[r2SCAN] Y2ZrCu6 in P6/mmm: bulk elastic modulus = 97 GPa
[r2SCAN+rVV10] FeNbTe3 in P21/m: bulk elastic modulus = 28 GPa
[r2SCAN+U] IrMnO₆Zn in P3̄1c: bulk elastic modulus = 155 GPa
[r2SCAN] spinel MgRh2O4 in Fd-3m: bulk elastic modulus = 188 GPa
[r2SCAN] AlGd₃MgS₇ in P6₃: bulk elastic modulus = 62 GPa
[r2SCAN] FeSb₃Zr₅ in P6₃/mcm: bulk elastic modulus = 120 GPa
[r2SCAN] orthorhombic PZO: bulk elastic modulus = 125 GPa; vs experiment: bulk modulus = 154 GPa (orthorhombic (I), Birch-Murnaghan fit with K' fixed at 4, high-pressure X-ray diffraction)
[r2SCAN+rVV10] Sr2Bi in I4/mmm: bulk elastic modulus = 28 GPa